Computed values

* Hf4ZnC3Te in P2_1/m: DFT (r2SCAN) shear modulus G 87 GPa, Young's modulus E 218 GPa
* Y3Ir7Si4 in C2/m: DFT (r2SCAN) shear modulus G 98 GPa, Young's modulus E 253 GPa
* Co5Pt6Si in P-3m1: DFT (r2SCAN) shear modulus G 91 GPa, Young's modulus E 241 GPa
* LiGaGeO4 in R3: DFT (r2SCAN) shear modulus G 36 GPa, Young's modulus E 96 GPa
* Lu2Ta2W3Re2 in I4/mmm: r2SCAN+rVV10 shear modulus G 85 GPa, Young's modulus E 215 GPa
* SrAu2Al2 in P4/nmm: DFT (r2SCAN) shear modulus G 29 GPa, Young's modulus E 79 GPa
* Rh2MnAl in Fm-3m: DFT (r2SCAN) shear modulus G 94 GPa, Young's modulus E 243 GPa
* IrBe2Al in Fm-3m: r2SCAN+rVV10 shear modulus G 48 GPa, Young's modulus E 132 GPa
* RbBa7Sc4Nb4O24 in P-43m: DFT (PBEsol) shear modulus G 93 GPa, Young's modulus E 232 GPa
* SrO (strontium oxide) in P-3m1: DFT (r2SCAN) shear modulus G 55 GPa, Young's modulus E 138 GPa; vs measured: SrO (Fm-3m): shear modulus = 58.1 GPa (298 K); SrO (cubic, Fm-3m): Young's modulus = 143 GPa (293 K, polycrystal average from single-crystal data)
* SrLaZnSbO6 in Pc: DFT (r2SCAN) shear modulus G 62 GPa, Young's modulus E 163 GPa
* Ba3O2(O2) in I4/mmm: DFT (r2SCAN) shear modulus G 35 GPa, Young's modulus E 89 GPa